Calculated properties

WZrS2Te2 (P-6m2) by rVV10 → V/N 24.5 Å3/atom
ordered Ge0.5Si0.5O2 (Cmmm), +1% uniaxial strain along [100] by DFT (PBE) → ΔE vs. the undeformed cell 1.030 meV/atom, uniaxial stress σ (positive in tension) 4.195 GPa
ordered Hf0.75Ti0.25O2 (Cmmm) by DFT (PBE) → E_f -3.20 eV atom⁻¹
Sr2SnTiO6 (P4/mmm) by DFT (PBE) → V/N 13.0 Å3/atom